Computed values

r²SCAN+rVV10//rev-vdW-DF2 run on the reaction SiI* + H* → HI* + Si* on Si-terminated NiSi2(111) precovered with 15.6 Si per nm², 1.15 nm² cell (remark: the same calculation in rev-vdW-DF2 missed its lab check on clean surfaces' barriers; the surface itself rearranges; no saddle, and the path may rise further) finished: energy of the proposed path's top above the separately adsorbed reactants = 1.77 eV